compound; system; functional; remark; isotropic ¹H hyperfine coupling [MHz]; principal ¹H hyperfine value (smallest in size) [MHz]; principal ¹H hyperfine value (middle in size) [MHz]; principal ¹H hyperfine value (largest in size) [MHz]
amorphous gallium zinc oxide with an atomic Ga:Zn ratio of 2:1; "H atom (neighbours Ga at 1.63 Å (which has 4 O), Zn at 1.66 Å (3 O); nearest O at 2.55 and 2.62 Å) at an O vacancy holding one H (charge 0; as H on metal; the missing O was bonded to 2 Ga and 1 Zn; nearest metals Zn at 1.8 Å, Ga at 1.8 Å, Ga at 2.4 Å, Ga at 3.0 Å and Ga at 3.3 Å)"; LAK on r2SCAN geometries; "not checked against measurements; a learned potential made the glass; this form is never the stable one in HSE06"; 4.4; 3.1; 3.8; 6.5
InGaZnO4 in a low-density amorphous state at 5.53 g/cm³; "H atom (neighbours Zn at 1.73 Å (which has 4 O), Zn at 1.76 Å (3 O); nearest O at 2.38 and 2.59 Å) at interstitial H (charge 0; as H on metal; nearest metals Zn at 1.7 Å, Zn at 1.8 Å, Ga at 2.6 Å, Ga at 3.3 Å and Zn at 3.3 Å)"; HSE06 on r2SCAN geometries; "a learned potential made the glass; this form is never the stable one in HSE06"; 660; 657; 660; 661
non-crystalline In–Ga–Zn oxide with [In]:[Ga]:[Zn] = 1:3:2; "H atom (neighbours Ga at 1.55 Å (which has 3 O); nearest O at 2.48 and 2.49 Å) at an O vacancy holding one H (charge 0; as H on metal; the missing O was bonded to 2 Ga and 1 Zn; nearest metals Zn at 1.4 Å, Ga at 1.9 Å, Ga at 2.3 Å, Zn at 3.1 Å and Zn at 3.7 Å)"; r²SCAN; "not checked against measurements; a learned potential made the glass; this form is never the stable one in HSE06"; 1.3; 0.5; 0.6; 3.0
amorphous gallium zinc oxide with an atomic Ga:Zn ratio of 5:1; "H atom (neighbours Ga at 1.62 Å (which has 3 O), Ga at 1.95 Å (3 O); nearest O at 2.70 and 2.72 Å) at an O vacancy holding one H (charge 0; as H on metal; the missing O was bonded to 3 Ga; nearest metals Ga at 1.7 Å, Ga at 2.2 Å, Ga at 2.3 Å, Zn at 3.2 Å and Ga at 3.5 Å)"; HSE06 on r2SCAN geometries; "not checked against measurements; a learned potential made the glass; this form is never the stable one in HSE06"; 34.2; 21.5; 22.1; 59.1